amorphous InGaZnO4 generated with a cooling rate of 3 K/ps, O atom (bonded to 1 In, 1 Ga and 1 Zn; 3.59 Å from the defect) at an O vacancy (charge 0; the missing O was bonded to 3 In and 1 Zn; nearest metals Zn at 1.7 Å, In at 1.8 Å, In at 2.6 Å, In at 3.1 Å and In at 3.3 Å)
functional: LAK on r2SCAN geometries
remark: such values missed their lab check; a learned potential made the glass
¹⁷O QCC (C_Q): 4.96 MHz